Computed values

According to r2SCAN+rVV10, SiH2Cl2 adsorbed on bare Ru(0001) (coverage 0.99 per nm², reacted: split into SiCl2 (on Ru) and 2 × H (on Ru), 2 Si-H bonds opened) has a min. d(Si–Ru), adsorbate Si to surface Ru of 2.32 angstrom, a min. d(Cl–Ru), adsorbate Cl to surface Ru of 2.52 angstrom and a min. d(H–Ru), adsorbate H to surface Ru of 1.79 angstrom.